Task: estimate the RPBE ΔSCF on r2SCAN+rVV10 geometries result for an Al atom (in CH3Al; bonded to C, and to 3 Al of the surface) of the adsorbed product of the step AlMe2* → AlMe* + Me* (earlier: AlMe3 monomer dissociates at its bond to Me) on pristine Al(111) (coverage 0.91 × 10¹⁴ cm⁻²) (remark: its lab check passed, but had no case like this; the product may have lower forms).
Answer: Al 2p3/2 binding energy (referenced to the Fermi level, calibrated to one measured line) 72.48 eV and Al 2p3/2 binding energy shift relative to the substrate peak -0.16 eV

Q: What does HSE06 ΔSCF on r2SCAN+rVV10 geometries give for an Al atom (in AlBr; bonded to Br, and to 3 O of the surface) of the adsorbed product of the step O-H* + O-AlBr2* → (O)2AlBr* + HBr (earlier: AlBr3 monomer binds at O-H and loses Br as HBr) on hydroxylated α-Al<sub>2</sub>O<sub>3</sub>(0001) surface with 15.3 bridging OH groups per nm² (coverage 0.73 × 10¹⁴ cm⁻²) (remark: its lab check passed, but had no case like this; its calibration, in a metal, may not carry over; the product may have lower forms)?
A: The E<sub>B</sub>(Al 2p3/2) (adsorbate-free surface E<sub>vac</sub> = 0, calibrated to one experimental line) is 77.82 eV.